Computed values

At the HSEsol level, the AgBr2Cu(11-20) surface (space group R3m) (thickness t = 8.4 Å) shows an electron affinity χ of 4.03 eV.

According to DFT-PBEsol, the (110) surface of FeCoNi2 (space group Pmmm) (8.0 Å film) has an average distance from each atom to its closest neighbor of 2.406 Å, a slab thickness between the outermost nuclei of 6.029 Å and a separation of the closest pair of atoms of 2.375 Å.